Relaxed structures from a DFT study of the gas-phase protolysis WOF4 + CH3CH2OH → WO(CH3CH2O)F3 + HF

They can include metastable forms and fragments. Learned potentials proposed many of the starting structures.

A free molecule (2 C, 3 F, 5 H, 2 O and 1 W atoms, singlet), relaxed in ωB97X-D3(BJ):
13
pbc="F F F"
W -0.939 1.364 -0.533
C 1.289 -0.887 0.307
H 1.427 0.114 0.755
H 1.946 -1.575 0.86
H 1.62 -0.859 -0.742
C -0.157 -1.342 0.412
H -0.297 -2.347 -0.013
H -0.498 -1.354 1.46
O -1.032 -0.464 -0.3
F 0.036 1.118 -2.109
F 0.067 2.93 -0.385
F -0.991 1.504 1.338
O -2.469 1.798 -1.05

The reactants' complex (2 C, 4 F, 6 H, 2 O and 1 W atoms, singlet), relaxed in ωB97X-D3(BJ):
15
pbc="F F F"
W -0.317 -1.715 1.088
F 1.486 -2.071 1.363
F -1.887 -0.793 0.66
F -0.008 -1.878 -0.745
F -0.366 -0.858 2.746
O -0.967 -3.211 1.458
C -0.394 1.441 -1.37
H -0.128 1.856 -2.354
H -0.903 2.232 -0.796
H -1.099 0.61 -1.52
C 0.859 0.966 -0.663
H 1.354 0.158 -1.216
H 1.587 1.781 -0.521
O 0.573 0.403 0.64
H 0.21 1.078 1.228
